Compound; Symmetry; Case; Method; Incompressibility [GPa]; measured
Nb; Im-3m; -; GFN1-xTB (tight binding); 100; bulk modulus = 170.3 GPa (bcc)
PtCo6Mn; No. 123; -; PET-OMat-S (machine-learned potential); 80; -
C11b molybdenum disilicide; -; -; CHGNet 0.3.0 (machine-learned potential); 217; bulk modulus = 210 GPa
magnesium germanium nitride; No. 156; -; GGA-PBEsol; 139; -
MoTiN2; No. 187; -; PET-OMat-S (machine-learned potential); 313; -
SnAg2MgS4; No. 82; -; PET-OMAD-S (machine-learned potential); 57; -
MnCoNi6; P4/mmm; -; PET-OMat-S (machine-learned potential); 181; -
Hf5CN4; C2/m; -; PET-MAD-S 1.6 (machine-learned potential); 224; -
hcp zinc; -; -; GGA-PBE; 132; bulk modulus = 69.6 GPa (polycrystal, 293 K)
Mg3ZnO4; P4/mmm; -; rigid-ion Morse (force field); 173; -
NiAs-type platinum monobismuthide; -; -; optB88-vdW; 99; -
InGaAlSb3; P3m1; -; GGA-PBE; 43; -
CSi5; P3m1; -; GFN1-xTB (tight binding); 92; -
MoNbN; No. 156; -; GGA-PBEsol; 259; -
Ni3Ti; No. 221; in the FeNi3 lattice; GGA-PBEsol; 278; -
YScN2; P4/mmm; -; SevenNet-0 (machine-learned potential); 187; -